Calculated properties

[N12] Sc2CoAs (Amm2), zinc atom occupying an arsenic lattice site (Zn_As), 1 in every 6 substituted: substitution energy = 2.42 eV
[WC] BaPtN (P42/mmc), gold atom occupying a platinum lattice site (Au_Pt), 1 in every 8 substituted: substitution energy = 1.43 eV
[hybrid DFT (HSE06)] Bi4Ta2O11 (P-1), sulfur atom occupying an oxygen lattice site (S_O) (site 4 of 11), 1 in every 22 substituted: substitution energy = 2.73 eV
[hybrid DFT (HSE06)] Co2ZrSi2 (I4/mmm), platinum atom occupying a cobalt lattice site (Pt_Co), 1 in every 10 substituted (remark: doubtful: it includes the strain energy of another functional's geometry): substitution energy = -0.83 eV
[hybrid DFT (HSE06)] K3H2GeNO3 (P-1), indium atom occupying a germanium lattice site (In_Ge), 1 in every 4 substituted: substitution energy = 4.18 eV
[PET-MAD-S 1.6 (machine-learned potential)] Cd4HgS3Te2 (Cm), selenium atom occupying a tellurium lattice site (Se_Te) (next to 2 Cd and 2 Hg), 1 in every 6 substituted: substitution energy = -0.32 eV
[PET-MAD-S 1.6 (machine-learned potential)] In6GaBi (P4/mmm), magnesium atom occupying an indium lattice site (Mg_In) (next to 4 Ga and 8 In), 1 in every 24 substituted: substitution energy = -0.32 eV
[BEEF-vdW] zinc-blende GaSb (F-43m), Te substituting for Ga, 1 in 16 (remark: doubtful): substitution energy = 1.84 eV
[DFT-LDA] Hf3Si2 (P4/mbm), antimony atom occupying a silicon lattice site (Sb_Si), 1 in every 12 substituted (remark: doubtful: it includes the strain energy of another functional's geometry): substitution energy = 1.17 eV
[r2SCAN+rVV10] Ca2Pd (P31m), nickel atom occupying a palladium lattice site (Ni_Pd) (site 2 of 2), 1 in every 9 substituted: substitution energy = 1.71 eV
[DFT (r2SCAN)] Sn3Ge8Si3 (P1), lead atom occupying a silicon lattice site (Pb_Si) (next to 4 Ge), 1 in every 6 substituted: substitution energy = 0.47 eV
[DFT (PBEsol)] BaZn3Al4 (P4/mmm), germanium atom occupying an aluminum lattice site (Ge_Al), 1 in every 16 substituted (remark: doubtful): substitution energy = -0.04 eV
[mBEEF] Ba2MnWO6 (I4/mmm), Mo substituting for W, 1 in 4 (remark: not the ground state; doubtful: it includes the strain energy of another functional's geometry): substitution energy = 1.34 eV
[hybrid DFT (HSE06)] Ba2Pt3Ga (Pmm2), Si substituting for Ga, 1 in 4: substitution energy = -0.25 eV
[DFT (r2SCAN)] NbRhNi4 (F-43m), tantalum atom occupying a niobium lattice site (Ta_Nb), 1 in every 4 substituted: substitution energy = -0.17 eV
[DFT (r2SCAN)] Ba3ZrFe2O9 (P-3m1), Ca substituting for Ba (site 2 of 2), 1 in 9 (remark: doubtful: the cells may differ in a second way, such as a distortion that only some of them made, so their differences needn't come from the stated change): substitution energy = 0.20 eV
[MACE-MPA-0 (machine-learned potential)] MgAg2SiS4 (I-42m), gallium atom occupying a silicon lattice site (Ga_Si), 1 in every 4 substituted: substitution energy = 0.24 eV
[DFT (r2SCAN)] MnNi7 (Fm-3m), Fe substituting for Mn, 1 in 4: substitution energy = 0.30 eV
[r2SCAN+SOC] Zr6RhSn (Pm-3), gold atom occupying a rhodium lattice site (Au_Rh), 1 in every 4 substituted: substitution energy = -0.55 eV
[TM] Ni2PO5 (Fddd), arsenic atom occupying a phosphorus lattice site (As_P), 1 in every 4 substituted (remark: doubtful: it includes the strain energy of another functional's geometry): substitution energy = 3.96 eV
[MACE-MPA-0 (machine-learned potential)] B1 niobium(IV) carbide, antimony atom occupying a niobium lattice site (Sb_Nb), 1 in every 16 substituted: substitution energy = 5.66 eV
[r2SCAN+rVV10] A15 Nb3Si (Pm-3n), Co substituting for Nb, 1 in 24: substitution energy = 0.30 eV
[DFT-LDA] Hg2Zn2SeTe3 (P-4m2), arsenic atom occupying a tellurium lattice site (As_Te) (next to 2 Hg and 2 Zn), 1 in every 12 substituted (remark: doubtful: it includes the strain energy of another functional's geometry): substitution energy = 0.77 eV
[PET-MAD-S 1.6 (machine-learned potential)] HgZn5Se6 (P1), copper atom occupying a zinc lattice site (Cu_Zn) (site 1 of 5), 1 in every 20 substituted: substitution energy = 1.52 eV